According to r²SCAN+rVV10, orthorhombic K2CaCdP2 (Ibam) has an average electron effective mass of 0.27 m_e.
According to DFT-r2SCAN, Zr2OsPdSb2 (I-42d) has an average electron effective mass of 0.89 m_e.
According to DFT-HSE06, monoclinic Ba3RuO6 (C2/m) has an average electron effective mass of 3.80 m_e.
According to r²SCAN+U+rVV10, cubic Cs2CdMnCl6 (Fm-3m) has an average electron effective mass of 0.35 m_e.
According to r²SCAN+rVV10, hexagonal ordered Cs0.5Rb0.5YSe2 (P-6m2) has an average electron effective mass of 0.53 m_e.
According to DFT-r2SCAN, CdPt3O6 (Cmmm) has an average electron effective mass of 2.80 m_e.
According to DFT-r2SCAN, Rb2Ag4S3 (C2/m) has an average electron effective mass of 0.33 m_e.
According to r²SCAN+U, tetragonal Ca4MnO5 (I4/m) has an average electron effective mass of 0.75 m_e.
At the r²SCAN+U+rVV10 level, monoclinic TlMgTiCl6 (Cc) shows an average electron effective mass of 11.00 m_e.
At the r²SCAN+U level, Na2TlFeO4 (P2/m) shows an average electron effective mass of 0.38 m_e.
According to DFT-r2SCAN, cubic CdFeCr4S8 (F-43m) has an average electron effective mass of 1.40 m_e.
At the r²SCAN+rVV10 level, trigonal TlSrHoCl6 (P-31c) shows an average electron effective mass of 1.60 m_e.